| formula | system | theory | remark | result |
|---|---|---|---|---|
| 2-atom Mn cluster on the β-Si3N4(10-10) surface with NH2 and NH groups at 4.5 and 4.5 per nm², respectively | lowest-energy 2D structure, lying flat | r2SCAN+rVV10 | - | shortest Mn-Mn distance in the cluster 2.71 angstrom; distance to the nearest surface N atom 2.17 angstrom; total Bader charge of the cluster 0.10 e; Hirshfeld net spin population N↑ − N↓ of the cluster 0.3 μ_B; binding energy of the cluster to the surface, relative to the free cluster in the same frozen geometry (positive if bound) 1.43 eV |
| a 3-atom Mn cluster on Si(100)-(2×1), with one H on each dimer atom | lowest form found, including any reaction with the surface | r2SCAN+rVV10 | it reacts with the surface, and a lower structure may well be missing | shortest Mn-Mn distance in the cluster 2.62 angstrom; distance to the nearest surface H atom 1.74 angstrom; total Bader charge of the cluster 2.19 e; Hirshfeld net spin population N↑ − N↓ of the cluster 10.7 μ_B; binding energy of the cluster to the surface, relative to the free cluster in the same frozen geometry (positive if bound) 4.82 eV |